crystal, space group, system, method, remark, result
SeZn, -, "Au dopant on a Zn site (AuZn), spin magnetic moments of 2 and 1 μB in charge states +1 and 0, respectively", HISS, from an extrapolated curve; such values missed their lab check, "E_rel (q = +1, from the q = 0 geometry) 0.23 eV; Huang–Rhys factor in charge state +1, starting from the geometry of charge state 0 25"
amorphous HfO2 on amorphous In3GaZn2O8, -, Hf atom (bonded to 5 O at 2.01 to 2.13 Å; 2.3 Å from the defect's centre; 1.0 Å into the amorphous HfO2 from the interface) at an O vacancy (charge 0; 0.4 Å into the amorphous HfO2 from the interface) in a stack, HSE06 ΔSCF, atoms' shifts narrowly missed their lab check; one small model of the interface; the frozen core made Hf's shifts 21% too large in test molecules, Hf 4f chemical shift relative to the same atom in the absence of the defect -0.16 eV
TaC, Fm-3m, "Sc on Ta's site, rich limits set by the pure elements or spontaneous vacancies, ignoring other compounds", RPBE on r2SCAN geometries, not checked against measurements, "solution energy of Sc under Ta-rich conditions, relative to bulk Sc -1.87 eV; solution energy of Sc under C-rich conditions, relative to bulk Sc -2.28 eV"
"amorphous multicomponent oxide with In, Ga and Zn cations in a mole ratio of 3:2:1", -, "O atom (bonded to 3 In; 2.97 Å from the defect) at an O vacancy (charge 0; the missing O was bonded to 1 In, 1 Ga and 1 Zn; nearest metals Zn at 1.5 Å, Ga at 1.7 Å, In at 2.5 Å, In at 3.1 Å and Ga at 3.4 Å)", HSE06 on r2SCAN geometries, such values missed their lab check; a learned potential made the glass, electric quadrupole coupling constant C_Q of the O-17 nucleus 5.86 MHz
cubic O₃SrTi, -, Ir dopant on a Ti site (IrTi), HSE06, "spin-orbit coupling matters here, and is left out; less sure for a partly filled d or f shell; a charge may not be stable; the host's gap is unsure", (+1/0) CTL above the VBM 1.69 eV; (+1/0) CTL below the CBM 1.64 eV; (0/-1) CTL above the VBM 1.84 eV; (0/-1) CTL below the CBM 1.49 eV
tetragonal AsNb, "I4₁md, no. 109", "substrate-free layer, 0.68 nm thick, parallel to the (112) plane, thickness: 6 atomic layers, termination: asymmetric (Nb on top), adsorbate: F (ordered, top side only), coverage: 3.2 atoms/nm²", r²SCAN, "magnetic here, unlike the bulk, perhaps spuriously; functionals differ widely on its moments", "largest atomic moment, m_max 0.78 Bohr magnetons; lowest site magnetic moment (largest moment taken as positive) -0.03 Bohr magnetons; net magnetic moment per 13-atom cell (sum of atomic moments) 2.39 Bohr magnetons"
an O vacancy with added H near the interface of HfO2/SiO2 on Si(001) (model 2), -, "0.0 Å into the Si from interface 1, the upper (001) face of Si against SiO2", HSE06, one site in one model; this method missed its lab check, "ε(+1/-1) − E_VBM, Si 0.85 eV"
"vacancy-compensated Ba-doped Pca2₁ HfO₂, Ba on 6.25% of cation sites and vacancies on 3.12% of O sites", -, "ε = +2% (biaxial), (001) film, Hf₃₀Ba₂O₆₂ SQS supercell, uniform P reversal, oxygen moving across the cation planes via a Pbcm structure", r2SCAN+rVV10, not checked against measurements, "ΔE_sw (switching barrier) 145.2 meV per formula unit; energy of the polarization-reversed state with respect to the starting state, for a fixed dopant arrangement 0.0 meV per formula unit; P_s along c (ΔP/2) 65.1 μC/cm2"
rutile O₂Sn, -, "S dopant on an O site (SO), spin magnetic moments of 1 and 0 μB in charge states +1 and 0, respectively", HSE06, one charge is never the lowest (negative U); such energies were too low in their lab check, "vertical PL energy, conduction band electron captured by the defect at q = +1 0.92 eV; E_opt (vertical), electron photoionization to the conduction band from charge 0 2.63 eV; E_em^vert (h⁺ capture, initial q = 0) 0.23 eV; vertical photoionization energy for hole emission from charge state +1 1.94 eV"
cubic AlNi, "Pm3̄m, no. 221", "kink in the [11̄1]-oriented step on the (110) surface, unreconstructed vicinal (10 7 2̄) surface, kink spacing 11.6 Å, terrace width 8.5 Å, kink with 0.5 extra Al atoms relative to bulk and terraces, Al atom with 9 neighbours within 2.98 Å", PBEsol, -, atomic shift from the bulk-truncated position perpendicular to the vicinal plane (positive toward the vacuum) 0.00 Å; mean bond strain with respect to the bulk crystal 0.2 %
(0001) surface of β-Si₃N₄ bearing 6.0 NH₂ and 6.0 NH per square nanometer, -, "band of the wag of CH2 bonded to C and Ru (the lower in wavenumber of 2 such; one mode per cell) at the reacting site after the step Ru(dmbd)(CO)3 → Ru(dmbd)(CO)2* + CO (dmbd = 2,3-dimethylbutadiene), A_cell = 1.5 nm²", PBEsol, such values missed their lab check in r2SCAN+rVV10; the product may have lower forms, harmonic normal-mode frequency 870 cm-1
the reaction Al(CH3)2Cl* → Al(CH3)Cl* + CH3* on Al-terminated Al3Ti(110) precovered with 6.4 I per nm², -, 1.4 nm² cell, harmonic transition-state theory on optB88-vdW//rev-vdW-DF2, "the same calculation in rev-vdW-DF2 missed its lab check on clean surfaces' barriers; the surface itself rearranges; the layer rearranges into a lower form than its reference; an adsorbed state may be short-lived; the layer has a lower arrangement that the search missed; the barrier may be too high, as the path starts above the reactants' lowest state; counts from the reactant's rearranged layer; the top may be too high, as its layer is in a higher form than the reactant's; DFT didn't follow the whole path; may be too fast, as any rise to the separated fragments isn't counted", log10 k_fwd (s⁻¹) at 200 °C -10.4; log10 k_fwd (s⁻¹) at 300 °C -6.6; log10 k_fwd (s⁻¹) at 400 °C -4.0
cubic AsGa, "F4̄3m, no. 216", "Ga-site Au impurity at the Lomer edge dislocation with As core, Burgers vector 1/2⟨110⟩, line along ⟨110⟩, glide plane (001), core structure: 5/7 ring, one defect per 16.0 Å of line", dielectric-dependent r2SCAN hybrid on r2SCAN geometries, "the same calculation in r2SCAN missed its lab check in Si; includes the potential of a charged line, which depends on the cell; the crystal between the cell's cores is strongly sheared", "defect–dislocation binding energy (>0 attractive), Fermi level 47% up the band gap, core charge -2, bulk charge -1 1.73 eV"
"H-containing amorphous SiOCN (11 at.% H, simulated as Si₄₀O₄₀N₁₈C₁₀H₁₄)", -, "reaction Si-C + HCl → Si-Cl + H-C of one molecule with one Si-C bond, attack on Si bonded to 3 O and 1 C, cleaving one 1.98 Å bond to C that carries 2 H and 2 Si, at 101°, 102° and 140° to that bond, site chosen for low TS energy", r2SCAN on r2SCAN+rVV10 geometries, not checked against measurements; the glass is a bond-switching model; includes a lasting rearrangement of the glass, energy of the pre-reaction complex relative to the gas-phase molecule and the bare glass 0.42 eV
the aqueous cleavage of the Si-O bond of Si(OH)3-OH by OH⁻, -, "no further explicit waters, etchant at 1 mol/L, associative path", DLPNO-CCSD(T)/CBS//B3LYP-D4 plus ωB97M-V/SMD solvation, this method missed its lab check; with so few waters the barrier may be far off, Gibbs free energy of activation ΔG‡ at 25 °C for the greatest climb from the reactants or any previously reached minimum 58.5 kJ mol⁻¹; log10 of the pseudo-first-order Eyring rate constant per bond in s⁻¹ at 25 °C and 1 mol/L etchant 2.5
gaseous Co(SiH3)(CO), -, name: carbonyl(silyl)cobalt, binary-encounter-Bethe (BEB) theory on G0W0 levels//ωB97X-D3(BJ), not checked against measurements, total electron impact ionisation cross-section at 10 eV 0.395 Å²; total electron impact ionisation cross-section at 12 eV 1.27 Å²; total electron impact ionisation cross-section at 15 eV 2.84 Å²; total electron impact ionisation cross-section at 20 eV 5.20 Å²; total electron impact ionisation cross-section at 30 eV 8.57 Å²; total electron impact ionisation cross-section at 50 eV 11.2 Å²
beta-Ga₂O₃, "C2/m, no. 12", "Fe–Be defect pair (FeGa–BeGa), charge -1, spin 5/2, on the Ga site with 4 O at a mean 1.84 Å and the Ga site with 6 O at a mean 2.00 Å, about C1 symmetry, nucleus: O with 1 Be at 1.69 Å, 1 Fe at 1.91 Å and 1 Ga at 1.93 Å, 1.91 Å from the atom with the most spin", HSE06, -, ¹⁷O A-tensor eigenvalue of smallest magnitude -7.68 MHz; oxygen-17 hyperfine interaction tensor eigenvalue with the middle absolute value -12.5 MHz; ¹⁷O principal hyperfine coupling constant (largest in magnitude) -17.7 MHz; core spin-polarisation contribution to A_iso(¹⁷O) 5.50 MHz
H interstitial near the interface between HfO₂ and Ga-terminated GaAs(001), -, "2.5 Å into the GaAs from interface 2, the lower cation-terminated (001) face of GaAs against HfO2, bonded to 1 As at charge +1, bonded to 1 Ga at charge -1", HISS, one site in one model; the same calculation in HSE06 missed its lab check, energy of the +1/-1 transition level relative to the valence-band edge of GaAs 0.95 eV
protolysis reaction InF₃(g) + HN(CH₃)₂(g) → In(N(CH₃)₂)F₂(g) + HF(g), -, -, collision-limit rate theory on CCSD(T)//ωB97X-D3(BJ), "the same calculation in ωB97M-V missed its lab check on rates; no saddle was found, and the real rate may be far lower; the pair may be trapped as a complex", "log10 rate constant (upper bound, cm3 molecule-1 s-1, 100 °C, high-P limit) -12.5; log10 rate constant (upper bound, cm3 molecule-1 s-1, 200 °C, high-P limit) -12.0; log10 rate constant (upper bound, cm3 molecule-1 s-1, 300 °C, high-P limit) -11.7; log10 rate constant (upper bound, cm3 molecule-1 s-1, 400 °C, high-P limit) -11.5"
reaction Ti(CH3)2Cp2(g) + 2 SiH3CH3(g) → TiSi2(s) + 14/3 CH3CCH(g) + 14/3 H2(g), -, -, RPBE//rev-vdW-DF2, "this method missed its lab check, putting depositions too far uphill", "reaction energy without zero-point or thermal corrections 7.64 eV; Gibbs reaction energy at 200 °C, all gases at 1 bar each 2.58 eV; Gibbs reaction energy at 300 °C, all gases at 1 bar each 1.67 eV; Gibbs reaction energy at 400 °C, all gases at 1 bar each 0.75 eV"
clean (101̄0) surface of wurtzite ZnO, -, "O atom (bonded to Mo, and to Zn of the surface) of intact adsorbed MoO2Cl2, θ = 0.75 nm⁻²", r2SCAN on r2SCAN+rVV10 geometries, "partly dissociated, with a bond stretched by over 18%; at best metastable, as a reacted form is lower; less sure, as electrons probably drifted into a level that the hole pulls down", "final-state partial charge on O from Bader analysis, including the charge of the core hole -0.63 e; Bader electron gain ΔN of the adsorbate in response to core ionization (overestimates the transferred charge) 0.35"
(110) facet of NiF₂, -, "reaction Ni* + 2 F* + 2 CH3OH(g) → Ni vacancy + Ni(OCH3)2(g) + 2 HF(g) at a top Ni atom (originally bonded to 5 F), A = 1.20 nm² per surface cell", rev-vdW-DF2//r2SCAN+rVV10, r2SCAN+rVV10 missed its lab check on which materials etch, energy of the overall reaction per atom removed 4.04 eV
amorphous Na2Si2O5, -, one triplet O2 molecule, transition-state theory on PBE0-D3(BJ) on r2SCAN+rVV10 geometries, "not checked against measurements; a learned potential made the glass; the search can miss sites where the gas takes an electron or reacts; uncertain by an order of magnitude or more; a real film may be far more permeable; in some cells a lower path may be missing, or one of the path's saddles is unconfirmed, so the barrier may be too low", "log10 P (P in mol m⁻¹ s⁻¹ Pa⁻¹, dilute gas, 25 °C, median of 5 cells) -42.9; log10 P (P in mol m⁻¹ s⁻¹ Pa⁻¹, dilute gas, 200 °C, median of 5 cells) -32.8; log10 P (P in mol m⁻¹ s⁻¹ Pa⁻¹, dilute gas, 400 °C, median of 5 cells) -27.6"
unmodified aluminum (111), -, "ordered monolayer of the carboxylic acid C13H23F3O2 (R-COOH → RCOO* + ½ H2, R = 12,12,12-trifluorododecyl), packing density 3.63 molecules/nm², 1 per supercell", r2SCAN+rVV10 on rev-vdW-DF2 geometries, this kind of calculation missed its lab check; such changes were mostly too negative; a thicker slab binds a little more weakly, work function shift ΔΦ on coating -0.48 eV